Crystal  Space group  System  Method  Remark  Result
(101) surface of α-cristobalite SiO$_2$ with 4.9 Q³ silanols/nm²  -  band of the antisymmetric C-H stretch of CH3 bonded to Si (4 modes per cell) at the reacting site after the step O-H* + SiMe3Cl → O-SiMe2Cl* + CH4, 1.6 nm² surface cell  GGA-PBEsol  not checked against measurements; the product may have lower forms; rough, from few k-points  infrared intensity (per cell, summed over both in-plane directions) 10 km/mol
gaseous Mn(MeCp)(CO)2⁻  -  doublet, anion of: dicarbonyl(methylcyclopentadienyl)manganese  ωB97X-D3(BJ)  -  zero-point energy 3.485 eV
tantalum metal (Ta)  Im$\bar{3}$m, cubic  Cl trapped at a vacancy, Cl neighboring 5 Ta, incl. vacancy formation, μ_Cl from Cl$_2$(g)  PBEsol on rescaled r²SCAN geometries  not checked against measurements  solution energy (without zero-point energy) 1.45 eV; solution energy (with zero-point energy from r2SCAN) 1.47 eV
gas-phase bond fission of GaH$_3$(NH$_3$) yielding GaH$_2$(NH$_3$) + H  -  -  CCSD(T)//ωB97X-D3(BJ)  not checked against measurements  bond dissociation energy at 0 K 3.57 eV
Si(100)-(2×1), with one H on each dimer atom  -  reaction Si-H* + RuO4 → Si-(RuO4·H)*, 1.18 nm² cell, gas at 10 Pa  transition-state theory on HSE06-D3(BJ)//r²SCAN+rVV10  r2SCAN+rVV10 missed its lab check on sticking probabilities; a lower path may exist; a lower, reacted state exists; an electron probably moves on adsorption; with estimated vibrations  log10 of the rate constant of the reaction from the adsorbed state in s⁻¹ (250 °C) 9.6
amorphous In-Ga-Zn-O (In:Ga:Zn = 5:1:6)  -  O atom (bonded to 1 In, 1 Ga and 1 Zn; 3.62 Å from the defect) at interstitial H (charge -1; as a hydroxyl; nearest metals Zn at 2.3 Å, In at 2.6 Å, In at 2.8 Å, Zn at 2.9 Å and In at 2.9 Å)  r²SCAN  such values missed their lab check; a learned potential made the glass; it may ionize in a larger cell; metals trap two of the electrons, and in HSE06 such forms are almost never as stable as charge +1  quadrupole coupling C_Q of ¹⁷O 4.93 MHz; field-gradient asymmetry η 0.78
bare Ru(0001) versus amorphous HfO2 with 6.7 OH per nm²  -  initial uptake of HfCl4 after the inhibitor (dimethylamino)trimethylsilane (100 Pa; a layer with a one-molecule gap in each cell wherever it stays), precursor at 10 Pa  transition-state theory on rev-vdW-DF2//r²SCAN+rVV10 (no better than guessing on published processes)  this method missed its lab check on sticking probabilities; first steps on ideal surfaces, not a film's selectivity; one patch of a glass that a learned potential made; this approach missed its lab check on selectivity; uptake on HfO2 may be too high; uptake on Ru(0001) may be too high  log10 of the uptake rate on Ru(0001) over that on HfO2 (150 °C) 0.0; log10 of the uptake rate on Ru(0001) over that on HfO2 (250 °C) 0.0
elementary step Co(CH$_2$CHCH$_2$)(CO)$_3$* + O* → Co(CH$_2$CHCH)(CO)$_3$* + OH* on Co(0001)  -  -  r²SCAN+rVV10//rev-vdW-DF2  this method puts whole depositions too far uphill; its magnetic state may differ from rev-vdW-DF2's  reaction energy (each species adsorbed separately) -0.40 eV
beryllium–bismuth neutral-atom pair in isolation  -  lowest-energy spin-unrestricted solution found  scalar-relativistic LDA  unlike r2SCAN's  net number of unpaired spins (2.2 Å apart) 1
diffusion of the Al self-interstitial along the coincidence interface of Al-terminated θ-CuAl2(001) with two sheets of graphene  -  supercell with 3:20 surface unit cells, rotation angle 15°, in-plane strains in graphene of 3.5% and -0.4%  rev-vdW-DF2  the same calculation in r2SCAN missed its lab check; an idealized interface; the defect's lowest form includes an antisite, and might come apart  migration barrier in the easiest direction minus the bulk's -0.46 eV; migration barrier in the easiest direction minus the bulk's, plus the segregation energy -0.88 eV
gaseous SnMe3(OPh)  -  name: trimethyl(phenoxo)tin  binary-encounter-Bethe (BEB) theory on Hartree-Fock orbitals with an ωB97M-V threshold  not checked against measurements  total electron-impact ionization cross section at 8 eV 0.0622 Å²; total electron-impact ionization cross section at 10 eV 0.726 Å²; total electron-impact ionization cross section at 12 eV 1.75 Å²; total electron-impact ionization cross section at 15 eV 3.93 Å²; total electron-impact ionization cross section at 20 eV 9.52 Å²; total electron-impact ionization cross section at 30 eV 17.8 Å²
monolayer WS$_2$ with an adsorbed Ta_3 cluster  -  minimum-energy surface-parallel geometry  r²SCAN+rVV10  -  shortest Ta-Ta distance within the cluster 2.70 Å; shortest distance to a surface S atom 2.32 Å; net Bader charge on the cluster 2.42 e; net Hirshfeld spin moment on the cluster 0.8 μB; adhesion energy against the free cluster frozen in this shape (positive if bound) 5.87 eV
(Zn, Ge)-codoped w-AlN with Zn on 12.5% and Ge on 12.5% of cation sites  -  fully relaxed, single Al$_{36}$Zn$_6$Ge$_6$N$_{48}$ SQS, single domain  r²SCAN+rVV10  this method missed its lab check  piezoelectric constant d33 4.3 pm/V; piezoelectric constant d31 -1.9 pm/V; piezoelectric constant d15 -3.1 pm/V; piezoelectric constant d33,f of a clamped film (along c) 3.23 pm/V
F_O defect in a-Ga-Zn-O (Ga/Zn = 2/1)  -  at an O site with original bond lengths of 1.80 and 1.84 Å (Ga–O) and 2.13 Å (Zn–O)  HSE  a learned potential made the glass; not checked against measurements; one site in one model  reaction energy of filling the O vacancy (negative if favourable) (from ½F2, charge 0 when empty and +1 when filled, Fermi level at the conduction band minimum) -3.34 eV; reaction energy of filling the O vacancy (negative if favourable) (from ½F2, charge +2 when empty and +1 when filled, Fermi level at the conduction band minimum) -4.30 eV
pristine Ru(0001)  -  reaction Hf(NMe2)4 → Hf(NMe2)3* + NMe2* (Hf(NMe2)4 = tetrakis(dimethylamido)hafnium) at a full inhibitor layer of diethyl sulfide (bound by Et2S → C2H5S* + C2H5*; 2.5 per nm²), less one molecule per cell,, supercell area 1.57 nm², p$_{gas}$ = 10 Pa  transition-state theory on optB88-vdW//r²SCAN+rVV10  not checked against measurements; the inhibitors move aside, over an unknown barrier; the top may be a constrained point on the way into the layer; with estimated vibrations  log10 of the rate constant of the reaction from the adsorbed state in s⁻¹ (250 °C) 3.5
pristine W(110)  -  reaction Hf(MeCp)2Me(OMe) → C14H19HfO* + H* (by C-H scission; Hf(MeCp)2Me(OMe) = methoxo(methyl)bis(methylcyclopentadienyl)hafnium) at a full inhibitor layer of pyridine (bound by pyridine → C5H4N* + ½ H2; 4.7 per nm²), surface cell area 1.48 nm²  r²SCAN+rVV10  the inhibitors move aside, over an unknown barrier  reacting C-H distance at the transition state 1.80 Å; reacting H-W distance at the transition state 2.13 Å; reacting C-W distance at the transition state 3.48 Å
oxidative attack of aqueous H$_2$O$_2$ on the Si–Ge bond of the Si(OSiH$_3$)$_2$(GeH$_3$)-GeH$_3$ cluster used to model SiGe below its native oxide  -  explicit solvation by 3 extra waters, 1 molar etchant, oxidation in more than one elementary step  ωB97M-V/SMD//B3LYP-D4  this method missed its lab check  Gibbs energy of the reactant complex relative to the separated reactants (25 °C) 33.0 kJ/mol; Gibbs energy of the intermediate relative to the separated reactants (adduct, 25 °C) 71.7 kJ/mol; Gibbs energy of the second transition state relative to the separated reactants (Ge-O forms, Si-Ge breaks, O-O breaks and 2 H transfers, 25 °C) 102.8 kJ/mol; Gibbs energy of the product complex relative to the separated reactants (25 °C) -447.1 kJ/mol
gas-phase ion-pair formation e⁻ + Si(CH2tBu)Cl3 → Si(CH2tBu)Cl2⁺ + Cl⁻ + e⁻  -  -  PBE0-D3(BJ)//ωB97X-D3(BJ)  not checked against measurements  thermochemical threshold energy at 0 K 7.98 eV
one Ag atom on free-standing monolayer 1T-HfSe2 with one Se vacancy in the upper face  -  -  rev-vdW-DF2 on r²SCAN+rVV10 geometries  the same calculation in r2SCAN+rVV10 missed its lab check  binding energy (at its deepest site, against the free atom, positive if bound) 2.90 eV; energy relative to the free atom (at the transition state for passing through) -0.62 eV; energy relative to an adatom on the pristine sheet (at its deepest site) -1.58 eV; energy relative to an adatom on the pristine sheet (at the transition state for passing through) 0.70 eV
hydroxyl-covered MgO(111) bearing 13.1 bridge-bonded OH per nm²  -  C atom (bonded to 3 H and Al; one of 3 alike) of intact adsorbed AlMe3, coverage 1.09 × 10¹⁴ cm⁻²  PBEsol ΔSCF on r²SCAN+rVV10 geometries  not checked against measurements  core-level C 1s binding-energy shift (relative to C bonded to 3 H and Al in gaseous AlMe3) -3.06 eV
gaseous In(CF3)3⁺  -  doublet, cation of: tris(trifluoromethyl)indium  ωB97X-D3(BJ)  -  Hirshfeld charge on the In atom 0.74 e; least positive Hirshfeld charge on one trifluoromethyl ligand 0.00 e; most positive Hirshfeld charge on one trifluoromethyl ligand 0.26 e; Hirshfeld spin population on the In atom 0.12; lowest Hirshfeld spin population on one trifluoromethyl ligand 0.04; highest Hirshfeld spin population on one trifluoromethyl ligand 0.80
the gas-phase dissociation GaMe(NMe2)2⁺ → Ga(NMe2)2⁺ + CH3  -  -  ωB97M-V//ωB97X-D3(BJ)  not checked against measurements  dissociation energy at 0 K 2.23 eV
CH$_3$CH(CH$_3$)O* → CH$_3$C(CH$_3$)O* + H* on Mo(110)  -  -  rev-vdW-DF2  this method missed its lab check  activation barrier from the adsorbed reactant 0.81 eV
copper (Cu)  Fm$\bar{3}$m, cubic  Cl substitutional  r²SCAN  not checked against measurements  formation energy relative to that of Cl's most stable site 0.00 eV
1.0×10²¹ cm⁻³ Te-doped SiC (polytype 4H, P63mc, C-site dopant fraction 2.08%)  -  periodic array of neutral dopants, site beside 4 Si (hexagonal), at the undoped r2SCAN lattice, lowest competing form, moved to the site beside 4 Si (quasi-cubic), site symmetry m  r²SCAN  not checked against measurements  energy relative to the preferred form with site symmetry m 0.23 eV; mean nearest-neighbor distance of Te 2.393 Å; shortest nearest-neighbor distance of Te 2.354 Å; longest nearest-neighbor distance of Te 2.509 Å; displacement of Te from the lattice site 0.15 Å
RhCl3* + Zn* -> RhCl2* + ZnCl* on Rh (111)  -  -  rev-vdW-DF2  this method missed its lab check  activation barrier from the separately adsorbed reactants 0.08 eV
gaseous cyclo[CH2CH2CH2CH2CH2]  -  10 Pa mixed with 100 Pa of N$_2$  unimolecular rate theory on r²SCAN-D4//PBE0-D3(BJ)  the same calculation in ωB97M-V missed its lab check on main-group rates; faster routes may be missing  log10 of an upper bound on the total one-step unimolecular decomposition rate in s⁻¹ (100 °C) -34.8; log10 of an upper bound on the total one-step unimolecular decomposition rate in s⁻¹ (200 °C) -23.6; log10 of an upper bound on the total one-step unimolecular decomposition rate in s⁻¹ (300 °C) -16.3; log10 of an upper bound on the total one-step unimolecular decomposition rate in s⁻¹ (400 °C) -11.1; temperature at which an upper bound on the total one-step unimolecular decomposition rate reaches 0.01 s⁻¹ 700 °C
amorphous In-Ga-Zn-O (In:Ga:Zn = 10:1:1)  -  O atom (bonded to 4 In; 3.86 Å from the defect) at an O vacancy (charge 0; the missing O was bonded to 2 In and 1 Zn; nearest metals In at 1.7 Å, In at 1.9 Å, Zn at 2.1 Å, In at 3.4 Å and In at 3.5 Å)  HSE06 on r²SCAN geometries  such values missed their lab check; a learned potential made the glass; it may ionize in a larger cell  quadrupole coupling C_Q of ¹⁷O 1.97 MHz
gaseous ZrFCl2  -  name: dichlorofluorozirconium  r²SCAN-D4//ωB97X-D3(BJ)  not checked against measurements; a ground state's spin is unsure  adiabatic electron affinity 1.05 eV; anion vertical detachment energy 1.12 eV
gaseous MoO2(OiPr)⁺  -  singlet, cation of: isopropoxodioxomolybdenum  ωB97X-D3(BJ)  -  shortest Mo-O distance (center to ligand) 1.650 Å; longest Mo-O distance (center to ligand) 1.775 Å; smallest O-Mo-O angle 106 degrees; largest O-Mo-O angle 109 degrees
interstitial F in a non-crystalline In-Ga-Zn mixed oxide (In:Ga:Zn = 2:3:1 by moles of metal)  -  site occupied as fluoride at defect charge -1, F bound 2.02 Å from Ga and 2.11 Å from Zn, electron chemical potential at the CBM, ½F$_2$ reference state  r²SCAN  a learned potential made the glass; not checked against measurements; one site in one model  formation energy (charge -1) -3.16 eV
atomic B on the mixed Co/Si-terminated CoSi(100) surface  -  -  r²SCAN+rVV10//rev-vdW-DF2  the same calculation in rev-vdW-DF2 missed its lab check; the slab's lower magnetic state isn't used  formation energy (against BH3(g) and H2(g)) 0.04 eV